SiBaPOx glass (Si:Ba:P = 71:19:10) / r2SCAN+rVV10 (remark: a learned potential made the glass) / specific heat capacity in the harmonic approximation at 100 K 0.236 J g⁻¹ K⁻¹ / specific heat capacity in the harmonic approximation at 150 K 0.343 J g⁻¹ K⁻¹ / specific heat capacity in the harmonic approximation at 200 K 0.432 J g⁻¹ K⁻¹ / specific heat capacity in the harmonic approximation at 250 K 0.506 J g⁻¹ K⁻¹ / specific heat capacity in the harmonic approximation at 300 K 0.568 J g⁻¹ K⁻¹ / specific heat capacity in the harmonic approximation at 400 K 0.662 J g⁻¹ K⁻¹
amorphous Hf65Ba35 oxide / r2SCAN+rVV10 (remark: a learned potential made the glass) / specific heat capacity in the harmonic approximation at 500 K 0.317 J g⁻¹ K⁻¹ / specific heat capacity in the harmonic approximation at 600 K 0.325 J g⁻¹ K⁻¹
tantalum aluminum oxide glass (Al/(Ta+Al) = 0.18) / r2SCAN+rVV10 (remark: a learned potential made the glass) / specific heat capacity in the harmonic approximation at 100 K 0.132 J g⁻¹ K⁻¹ / specific heat capacity in the harmonic approximation at 150 K 0.196 J g⁻¹ K⁻¹ / specific heat capacity in the harmonic approximation at 200 K 0.246 J g⁻¹ K⁻¹ / specific heat capacity in the harmonic approximation at 250 K 0.285 J g⁻¹ K⁻¹ / specific heat capacity in the harmonic approximation at 300 K 0.314 J g⁻¹ K⁻¹ / specific heat capacity in the harmonic approximation at 400 K 0.354 J g⁻¹ K⁻¹
amorphous Zn69In24W7 oxide / r2SCAN+rVV10 (remark: a learned potential made the glass) / specific heat capacity in the harmonic approximation at 500 K 0.486 J g⁻¹ K⁻¹ / specific heat capacity in the harmonic approximation at 600 K 0.500 J g⁻¹ K⁻¹
HfLaTiOx glass (Hf:La:Ti = 73:21:6) / r2SCAN+rVV10 (remark: a learned potential made the glass) / specific heat capacity in the harmonic approximation at 500 K 0.337 J g⁻¹ K⁻¹ / specific heat capacity in the harmonic approximation at 600 K 0.347 J g⁻¹ K⁻¹
amorphous Hf38Zr29La21Mg12 oxide / r2SCAN+rVV10 (remark: a learned potential made the glass) / specific heat capacity in the harmonic approximation at 500 K 0.404 J g⁻¹ K⁻¹ / specific heat capacity in the harmonic approximation at 600 K 0.416 J g⁻¹ K⁻¹
(Zr0.89Hf0.11)O2 glass / r2SCAN+rVV10 (remark: a learned potential made the glass) / specific heat capacity in the harmonic approximation at 100 K 0.165 J g⁻¹ K⁻¹ / specific heat capacity in the harmonic approximation at 150 K 0.261 J g⁻¹ K⁻¹ / specific heat capacity in the harmonic approximation at 200 K 0.335 J g⁻¹ K⁻¹ / specific heat capacity in the harmonic approximation at 250 K 0.389 J g⁻¹ K⁻¹ / specific heat capacity in the harmonic approximation at 300 K 0.428 J g⁻¹ K⁻¹ / specific heat capacity in the harmonic approximation at 400 K 0.477 J g⁻¹ K⁻¹
(In0.65Ga0.35)2O3 glass / r2SCAN+rVV10 (remark: a learned potential made the glass) / specific heat capacity in the harmonic approximation at 100 K 0.176 J g⁻¹ K⁻¹ / specific heat capacity in the harmonic approximation at 150 K 0.255 J g⁻¹ K⁻¹ / specific heat capacity in the harmonic approximation at 200 K 0.316 J g⁻¹ K⁻¹ / specific heat capacity in the harmonic approximation at 250 K 0.362 J g⁻¹ K⁻¹ / specific heat capacity in the harmonic approximation at 300 K 0.394 J g⁻¹ K⁻¹ / specific heat capacity in the harmonic approximation at 400 K 0.435 J g⁻¹ K⁻¹
HfAlSiOx glass (Hf:Al:Si = 46:30:24) / r2SCAN+rVV10 (remark: a learned potential made the glass) / specific heat capacity in the harmonic approximation at 500 K 0.475 J g⁻¹ K⁻¹ / specific heat capacity in the harmonic approximation at 600 K 0.498 J g⁻¹ K⁻¹
non-crystalline Fe–Ni–Hf–B (40 at.% Fe, 39 at.% Ni, 11 at.% Hf and 10 at.% B) / r2SCAN meta-GGA (remark: a learned potential made the glass) / specific heat capacity in the harmonic approximation at 100 K 0.202 J g⁻¹ K⁻¹ / specific heat capacity in the harmonic approximation at 150 K 0.269 J g⁻¹ K⁻¹ / specific heat capacity in the harmonic approximation at 200 K 0.305 J g⁻¹ K⁻¹ / specific heat capacity in the harmonic approximation at 250 K 0.327 J g⁻¹ K⁻¹ / specific heat capacity in the harmonic approximation at 300 K 0.340 J g⁻¹ K⁻¹ / specific heat capacity in the harmonic approximation at 400 K 0.355 J g⁻¹ K⁻¹
non-crystalline Fe–Co–P (69 at.% Fe, 7 at.% Co and 24 at.% P) / r2SCAN meta-GGA (remark: a learned potential made the glass) / specific heat capacity in the harmonic approximation at 100 K 0.252 J g⁻¹ K⁻¹ / specific heat capacity in the harmonic approximation at 150 K 0.348 J g⁻¹ K⁻¹ / specific heat capacity in the harmonic approximation at 200 K 0.400 J g⁻¹ K⁻¹ / specific heat capacity in the harmonic approximation at 250 K 0.430 J g⁻¹ K⁻¹ / specific heat capacity in the harmonic approximation at 300 K 0.449 J g⁻¹ K⁻¹ / specific heat capacity in the harmonic approximation at 400 K 0.469 J g⁻¹ K⁻¹
SiN glass (atomic ratio Si:N = 67:33, ρ = 2.723 g/cm³) / r2SCAN+rVV10 (remark: a learned potential made the glass) / specific heat capacity in the harmonic approximation at 100 K 0.230 J g⁻¹ K⁻¹ / specific heat capacity in the harmonic approximation at 150 K 0.391 J g⁻¹ K⁻¹ / specific heat capacity in the harmonic approximation at 200 K 0.524 J g⁻¹ K⁻¹ / specific heat capacity in the harmonic approximation at 250 K 0.629 J g⁻¹ K⁻¹ / specific heat capacity in the harmonic approximation at 300 K 0.711 J g⁻¹ K⁻¹ / specific heat capacity in the harmonic approximation at 400 K 0.824 J g⁻¹ K⁻¹
amorphous Zn54Ga46 oxide / r2SCAN+rVV10 (remark: a learned potential made the glass) / specific heat capacity in the harmonic approximation at 100 K 0.226 J g⁻¹ K⁻¹ / specific heat capacity in the harmonic approximation at 150 K 0.323 J g⁻¹ K⁻¹ / specific heat capacity in the harmonic approximation at 200 K 0.397 J g⁻¹ K⁻¹ / specific heat capacity in the harmonic approximation at 250 K 0.453 J g⁻¹ K⁻¹ / specific heat capacity in the harmonic approximation at 300 K 0.493 J g⁻¹ K⁻¹ / specific heat capacity in the harmonic approximation at 400 K 0.545 J g⁻¹ K⁻¹
amorphous As20S40Se40 / r2SCAN+rVV10 (remark: a learned potential made the glass) / specific heat capacity in the harmonic approximation at 500 K 0.407 J g⁻¹ K⁻¹ / specific heat capacity in the harmonic approximation at 600 K 0.411 J g⁻¹ K⁻¹
Na2O-La2O3-B2O3 glass (49 mol% Na2O and 1 mol% La2O3, balance B2O3) / r2SCAN+rVV10 (remark: a learned potential made the glass) / specific heat capacity in the harmonic approximation at 500 K 1.17 J g⁻¹ K⁻¹ / specific heat capacity in the harmonic approximation at 600 K 1.24 J g⁻¹ K⁻¹
amorphous Ti60Zr28Mg12 oxide / r2SCAN+rVV10 (remark: a learned potential made the glass) / specific heat capacity in the harmonic approximation at 500 K 0.726 J g⁻¹ K⁻¹ / specific heat capacity in the harmonic approximation at 600 K 0.753 J g⁻¹ K⁻¹
(Hf0.9Zr0.1)O2 glass / r2SCAN+rVV10 (remark: a learned potential made the glass) / specific heat capacity in the harmonic approximation at 100 K 0.118 J g⁻¹ K⁻¹ / specific heat capacity in the harmonic approximation at 150 K 0.176 J g⁻¹ K⁻¹ / specific heat capacity in the harmonic approximation at 200 K 0.222 J g⁻¹ K⁻¹ / specific heat capacity in the harmonic approximation at 250 K 0.256 J g⁻¹ K⁻¹ / specific heat capacity in the harmonic approximation at 300 K 0.281 J g⁻¹ K⁻¹ / specific heat capacity in the harmonic approximation at 400 K 0.313 J g⁻¹ K⁻¹
HfLaAlSiOx glass (Hf:La:Al:Si = 37:31:25:7) / r2SCAN+rVV10 (remark: a learned potential made the glass) / specific heat capacity in the harmonic approximation at 500 K 0.413 J g⁻¹ K⁻¹ / specific heat capacity in the harmonic approximation at 600 K 0.427 J g⁻¹ K⁻¹
non-crystalline Mo–B (62 at.% Mo and 38 at.% B) / r2SCAN meta-GGA (remark: a learned potential made the glass) / specific heat capacity in the harmonic approximation at 100 K 0.152 J g⁻¹ K⁻¹ / specific heat capacity in the harmonic approximation at 150 K 0.217 J g⁻¹ K⁻¹ / specific heat capacity in the harmonic approximation at 200 K 0.262 J g⁻¹ K⁻¹ / specific heat capacity in the harmonic approximation at 250 K 0.293 J g⁻¹ K⁻¹ / specific heat capacity in the harmonic approximation at 300 K 0.315 J g⁻¹ K⁻¹ / specific heat capacity in the harmonic approximation at 400 K 0.343 J g⁻¹ K⁻¹
AgSe glass (atomic ratio Ag:Se = 25:75) / r2SCAN+rVV10 (remark: a learned potential made the glass) / specific heat capacity in the harmonic approximation at 100 K 0.224 J g⁻¹ K⁻¹ / specific heat capacity in the harmonic approximation at 150 K 0.255 J g⁻¹ K⁻¹ / specific heat capacity in the harmonic approximation at 200 K 0.268 J g⁻¹ K⁻¹ / specific heat capacity in the harmonic approximation at 250 K 0.275 J g⁻¹ K⁻¹ / specific heat capacity in the harmonic approximation at 300 K 0.279 J g⁻¹ K⁻¹ / specific heat capacity in the harmonic approximation at 400 K 0.284 J g⁻¹ K⁻¹
SiBPOx glass (Si:B:P = 50:44:6) / r2SCAN+rVV10 (remark: a learned potential made the glass) / specific heat capacity in the harmonic approximation at 500 K 1.05 J g⁻¹ K⁻¹ / specific heat capacity in the harmonic approximation at 600 K 1.13 J g⁻¹ K⁻¹
ZnGaOx glass (Zn:Ga = 65:35) / r2SCAN+rVV10 (remark: a learned potential made the glass) / specific heat capacity in the harmonic approximation at 500 K 0.572 J g⁻¹ K⁻¹ / specific heat capacity in the harmonic approximation at 600 K 0.589 J g⁻¹ K⁻¹
amorphous Al57B35Si8 oxide / r2SCAN+rVV10 (remark: a learned potential made the glass) / specific heat capacity in the harmonic approximation at 100 K 0.252 J g⁻¹ K⁻¹ / specific heat capacity in the harmonic approximation at 150 K 0.422 J g⁻¹ K⁻¹ / specific heat capacity in the harmonic approximation at 200 K 0.574 J g⁻¹ K⁻¹ / specific heat capacity in the harmonic approximation at 250 K 0.703 J g⁻¹ K⁻¹ / specific heat capacity in the harmonic approximation at 300 K 0.809 J g⁻¹ K⁻¹ / specific heat capacity in the harmonic approximation at 400 K 0.967 J g⁻¹ K⁻¹
SrTiO glass (atomic ratio Sr:Ti:O = 20:20:60) / r2SCAN+rVV10 (remark: a learned potential made the glass) / specific heat capacity in the harmonic approximation at 100 K 0.241 J g⁻¹ K⁻¹ / specific heat capacity in the harmonic approximation at 150 K 0.349 J g⁻¹ K⁻¹ / specific heat capacity in the harmonic approximation at 200 K 0.427 J g⁻¹ K⁻¹ / specific heat capacity in the harmonic approximation at 250 K 0.485 J g⁻¹ K⁻¹ / specific heat capacity in the harmonic approximation at 300 K 0.527 J g⁻¹ K⁻¹ / specific heat capacity in the harmonic approximation at 400 K 0.581 J g⁻¹ K⁻¹
amorphous Si69Zr24B7 oxynitride with 50% N / r2SCAN+rVV10 (remark: a learned potential made the glass) / specific heat capacity in the harmonic approximation at 100 K 0.189 J g⁻¹ K⁻¹ / specific heat capacity in the harmonic approximation at 150 K 0.313 J g⁻¹ K⁻¹ / specific heat capacity in the harmonic approximation at 200 K 0.422 J g⁻¹ K⁻¹ / specific heat capacity in the harmonic approximation at 250 K 0.515 J g⁻¹ K⁻¹ / specific heat capacity in the harmonic approximation at 300 K 0.591 J g⁻¹ K⁻¹ / specific heat capacity in the harmonic approximation at 400 K 0.704 J g⁻¹ K⁻¹
Si–C–O–H glass (11 at.% Si, 56 at.% C, 5 at.% O and 28 at.% H, ρ = 1.690 g/cm³) / r2SCAN+rVV10 (remark: a learned potential made the glass) / specific heat capacity in the harmonic approximation at 500 K 1.37 J g⁻¹ K⁻¹ / specific heat capacity in the harmonic approximation at 600 K 1.53 J g⁻¹ K⁻¹
non-crystalline CoHf (atomic ratio Co:Hf = 80:20) / r2SCAN meta-GGA (remark: a learned potential made the glass) / specific heat capacity in the harmonic approximation at 500 K 0.294 J g⁻¹ K⁻¹ / specific heat capacity in the harmonic approximation at 600 K 0.296 J g⁻¹ K⁻¹
NbHfOx glass (Nb:Hf = 55:45) / r2SCAN+rVV10 (remark: a learned potential made the glass) / specific heat capacity in the harmonic approximation at 500 K 0.430 J g⁻¹ K⁻¹ / specific heat capacity in the harmonic approximation at 600 K 0.445 J g⁻¹ K⁻¹
Zr-Al-Y-O-N glass (cation ratio Zr:Al:Y = 57:27:16, N/(N+O) = 0.1) / r2SCAN+rVV10 (remark: a learned potential made the glass) / specific heat capacity in the harmonic approximation at 100 K 0.182 J g⁻¹ K⁻¹ / specific heat capacity in the harmonic approximation at 150 K 0.292 J g⁻¹ K⁻¹ / specific heat capacity in the harmonic approximation at 200 K 0.379 J g⁻¹ K⁻¹ / specific heat capacity in the harmonic approximation at 250 K 0.445 J g⁻¹ K⁻¹ / specific heat capacity in the harmonic approximation at 300 K 0.494 J g⁻¹ K⁻¹ / specific heat capacity in the harmonic approximation at 400 K 0.556 J g⁻¹ K⁻¹
amorphous Ti62Mg38 oxide / r2SCAN+rVV10 (remark: a learned potential made the glass) / specific heat capacity in the harmonic approximation at 500 K 0.886 J g⁻¹ K⁻¹ / specific heat capacity in the harmonic approximation at 600 K 0.919 J g⁻¹ K⁻¹
Si-Zr-O-N glass (cation ratio Si:Zr = 93:7, N/(N+O) = 0.76) / r2SCAN+rVV10 (remark: a learned potential made the glass) / specific heat capacity in the harmonic approximation at 100 K 0.171 J g⁻¹ K⁻¹ / specific heat capacity in the harmonic approximation at 150 K 0.311 J g⁻¹ K⁻¹ / specific heat capacity in the harmonic approximation at 200 K 0.441 J g⁻¹ K⁻¹ / specific heat capacity in the harmonic approximation at 250 K 0.554 J g⁻¹ K⁻¹ / specific heat capacity in the harmonic approximation at 300 K 0.650 J g⁻¹ K⁻¹ / specific heat capacity in the harmonic approximation at 400 K 0.793 J g⁻¹ K⁻¹
LaHfOx glass (La:Hf = 58:42) / r2SCAN+rVV10 (remark: a learned potential made the glass) / specific heat capacity in the harmonic approximation at 100 K 0.145 J g⁻¹ K⁻¹ / specific heat capacity in the harmonic approximation at 150 K 0.206 J g⁻¹ K⁻¹ / specific heat capacity in the harmonic approximation at 200 K 0.250 J g⁻¹ K⁻¹ / specific heat capacity in the harmonic approximation at 250 K 0.280 J g⁻¹ K⁻¹ / specific heat capacity in the harmonic approximation at 300 K 0.301 J g⁻¹ K⁻¹ / specific heat capacity in the harmonic approximation at 400 K 0.327 J g⁻¹ K⁻¹